When a surface O atom (bonded to 3 Hf; 3.9 Å below the adsorbate-free surface's top heavy atom) beside intact adsorbed Zr(NMe2)4 on OH-terminated amorphous HfO2 (6.7 OH nm⁻²) (coverage 0.84 per nm²) is calculated with r2SCAN+rVV10 (remark: one small patch, and a learned potential made the glass; at best metastable, as a reacted form is lower; a bond of the surface opens), the shortest bond length O-Hf is 1.99 Å and the longest bond length O-Hf is 2.17 Å.